First-principles data

Within r²SCAN, Ca5Pt2 in #15 is found to have a formation energy of -0.74 eV per atom.
Within r²SCANh, GdHf3Ti8O23F in P1 is found to have a formation energy of -3.52 eV per atom.
FeRh2Cu in #225 was studied in r²SCAN, where its formation energy equals -0.09 eV per atom.
Within r²SCAN, K4Li2CaSiAs4 in #121 is found to have a formation energy of -0.74 eV per atom.
Within r²SCAN, KCuSc2S4 in #63 is found to have a formation energy of -1.76 eV per atom.
Within r²SCAN, LiTa6Nb12C15S6 in #157 is found to have a formation energy of -0.84 eV per atom.
BeB4 in #62 was studied in r²SCAN, where its formation energy equals 0.10 eV per atom. When BeB4 (phase not stated) is measured, the formation enthalpy is -20.8 kcal/mol, or -0.18 eV/atom (298 K).
CdIn2GeN4 in #121 was studied in HSE, where its formation energy equals 0.05 eV per atom.
Hf2Sn in #12 was studied in r²SCAN, where its formation energy equals -0.36 eV per atom.
Within r²SCAN, HfSi8N12 in #11 is found to have a formation energy of -1.28 eV per atom.
LiAgZn4Al2O8 in #7 was studied in r²SCAN, where its formation energy equals -2.04 eV per atom.
Within r²SCAN, Hf3Zr7TlC9Sb in #156 is found to have a formation energy of -0.94 eV per atom.
LiCu4Sn in F-43m was studied in r²SCAN, where its formation energy equals -0.10 eV per atom.
Within r²SCAN, B5C2N5 in #51 is found to have a formation energy of -1.09 eV per atom.
Within r²SCAN, ScTiSi in #129 is found to have a formation energy of -0.74 eV per atom.
Within SCAN, Zn9In(CN2)10 in #1 is found to have a formation energy of -0.10 eV per atom.
Within r²SCAN, HfPt7 in #225 is found to have a formation energy of -0.54 eV per atom.
Within r²SCAN+rVV10, BiInF6 in #26 is found to have a formation energy of -2.73 eV per atom.
Within r²SCAN, KPb7Mo8O32 in #82 is found to have a formation energy of -1.97 eV per atom.
Li2GdSiN3 in #12 was studied in r²SCAN+rVV10, where its formation energy equals -1.19 eV per atom.
MnSiTe3 in Cc was studied in r²SCAN, where its formation energy equals -0.24 eV per atom.
Ge2Ru3O10 in P-421m was studied in r²SCAN, where its formation energy equals -1.44 eV per atom.
Zr3Co4Si4 in #71 was studied in r²SCAN, where its formation energy equals -0.77 eV per atom.
Within r²SCAN, Ni20As17Te8 in #164 is found to have a formation energy of -0.23 eV per atom.
CdAl2GeAs4 in I-42m was studied in r²SCAN, where its formation energy equals -0.38 eV per atom.
NaLi11Cu6Sn6 in #156 was studied in r²SCAN+rVV10, where its formation energy equals -0.30 eV per atom.
Within r²SCAN, Ba4HfO6 in #167 is found to have a formation energy of -3.12 eV per atom.
Cu16Zn7InSn8NTe7Se24 in #8 was studied in HSEsol, where its formation energy equals -0.42 eV per atom.
ZrTiNi2Ge2 in #115 was studied in r²SCAN, where its formation energy equals -0.78 eV per atom.
Cs2Ir2PtGe3 in #63 was studied in GGA-PBEsol, where its formation energy equals -0.27 eV per atom.
Be2GaAlSbAsTe2 in R3m was studied in r²SCAN+rVV10, where its formation energy equals -0.38 eV per atom.
Within HSE, Mg38GeO40 in #1 is found to have a formation energy of -2.75 eV per atom.